F-43m AlSb host with tellurium incorporated at 3.12% of the antimony lattice positions (5.4×10²⁰ cm⁻³), neutral dopant repeated periodically, cell clamped at the dopant-free r2SCAN+rVV10 lattice, SO coupling ignored by r2SCAN (remark: the same calculation in HSE06 missed its lab check) -> computed change in the band gap (undoped host with as many electrons in jellium) -0.008 eV